Computed values

Mn₂Co₃Si (manganese cobalt silicide) (Cmmm), +3% biaxial strain parallel to (001)
functional: SevenNet-0 (machine-learned potential)
strain energy per atom: 6.133 meV per atom
⟨σ∥⟩ (tension positive): 3.422 GPa

MgPdAu₆ intermetallic (I4/mmm), (001) biaxial strain, ε∥ = -2.4%, ε⊥ = 0
functional: r2SCAN
remark: doubtful
strain energy per atom: 20.20 meV per atom

Ti₄Mn₃Fe intermetallic (P4/mmm), +3% biaxial strain parallel to (100)
functional: PET-OMat-S (machine-learned potential)
strain energy per atom: 21.34 meV per atom
⟨σ∥⟩ (tension positive): 8.221 GPa

anti-ReO3 Cu₃N, +5.4% [001]/[110] shear strain
functional: PBEsol+U
strain energy per atom: 2.140 meV per atom
shear stress τ: 0.922 GPa

MgGa₂SSe₃ (P1), +2% strain applied along the [001] axis
functional: PBEsol
strain energy per atom: 1.499 meV per atom
σ (uniaxial, tension positive): 1.041 GPa

HfNiGa intermetallic (P6̄2m), +1% strain applied along the [0001] axis
functional: PBEsol
remark: doubtful: the k-mesh, or the interpolation on it, may be too coarse
strain energy per atom: 0.694 meV per atom
σ (uniaxial, tension positive): 1.263 GPa

CoPtAl2 (P21), +1.5% uniaxial strain along [100]
functional: PET-OMat-S (machine-learned potential)
strain energy per atom: 1.763 meV per atom
σ (uniaxial, tension positive): 2.748 GPa

SrMg5P4 (P-3m1), +2.25% shear strain between [11-20] and [0001]
functional: PET-OMat-S (machine-learned potential)
strain energy per atom: 1.141 meV per atom
shear stress τ: 0.753 GPa

W (Fd-3m), +2.25% biaxial strain in the (001) plane
functional: GFN1-xTB (tight binding)
strain energy per atom: 8.836 meV per atom
⟨σ∥⟩ (tension positive): 2.790 GPa

AgZnGaS₃ (silver zinc gallium sulfide) (Cm), -1% biaxial strain parallel to (001)
functional: PBEsol
strain energy per atom: 1.443 meV per atom
⟨σ∥⟩ (tension positive): -0.979 GPa

Cu₂NbVO₆ (copper niobium vanadium oxide) (R3), -4.5% strain applied along the [0001] axis
functional: r2SCAN
strain energy per atom: 10.57 meV per atom
σ (uniaxial, tension positive): -6.791 GPa

PbSn₂S₃ (lead tin sulfide) (P3̄m1), -0.75% strain applied along the [11̄00] axis
functional: MACE-MPA-0 (machine-learned potential)
strain energy per atom: 0.190 meV per atom
σ (uniaxial, tension positive): -0.315 GPa

HfGeN2O (Cc), -0.5% biaxial strain in the (001) plane
functional: PBEsol
strain energy per atom: 0.502 meV per atom
⟨σ∥⟩ (tension positive): -0.820 GPa

keatite (SiO₂), +2.4% [001]/[110] shear strain
functional: non-SCC DFTB (tight binding)
strain energy per atom: 0.492 meV per atom
shear stress τ: 0.493 GPa

ZrSnS₄ (zirconium tin sulfide) (P4̄m2), -3% strain applied along the [001] axis
functional: vdW-DF2
strain energy per atom: 2.965 meV per atom
σ (uniaxial, tension positive): -1.169 GPa

CsK₂RhO₂ (cesium potassium rhodium oxide) (I4/mmm), (001) biaxial strain, ε∥ = +3%, ε⊥ = 0
functional: PET-OMat-S+D3(BJ) (machine-learned potential)
strain energy per atom: 8.741 meV per atom
⟨σ∥⟩ (tension positive): 1.851 GPa